First-principles data

Calculations on a F atom occupying an O lattice site neighboring an O vacancy in α-quartz silicon(IV) oxide (P3_221, #154) (charge +1, atom: F with 2 Si at 1.73 to 1.83 Å, part of the defect) with r2SCAN meta-GGA yield a Bader charge of F (ground state) of -0.89 e.
Calculations on a surface F atom (bonded to N of the adsorbate; 1.5 Å above the adsorbate-free surface's top heavy atom) beside reacted NH (turned into FHN (with F from the slab, on Al)) on fluorine-terminated alpha-Al2O3(0001) with 15.3 bridging fluorine atoms per square nanometer (surface concentration Γ = 0.73 nm⁻²) with r2SCAN on r2SCAN+rVV10 geometries (remark: other products may be lower) yield a Bader charge of F (ground state) of -0.34 e and a Bader charge of F (with the core hole, counting its charge) of 0.19 e.
Calculations on an F atom (bonded to Si of the surface; accepting an H bond from O) of reacted NF3 (split into N (on Si) and 3 × F (on Si)) on dimerized Si(100) (2×1) fully covered by OH/H pairs, one per dimer, with the OH groups in line along one side of the row (surface concentration Γ = 0.85 nm⁻²) with r2SCAN on r2SCAN+rVV10 geometries (remark: other products may be lower) yield a Bader charge of F (ground state) of -0.86 e, a Bader charge of F (with the core hole, counting its charge) of -0.04 e and an adsorbate's gain of Bader electrons with the core hole (which overstates the charge transfer) of 0.20.
With r2SCAN on r2SCAN+rVV10 geometries, we obtain for an F atom (in F4H3MoN2; bonded to Mo; accepting an H bond from N) of the adsorbed product of the step N-MoF5* + N2H4 → N-MoF4(NHNH2)* + HF (earlier: MoF6 binds at N-H and loses F as HF) on NH2- and NH-covered beta-phase Si3N4(0001) (6.0 and 6.0 per nm², respectively) (surface concentration Γ = 0.67 nm⁻²) (remark: the product may have lower forms) a Bader charge of F (ground state) of -0.69 e, a Bader charge of F (with the core hole, counting its charge) of 0.01 e and an adsorbate's gain of Bader electrons with the core hole (which overstates the charge transfer) of 0.35.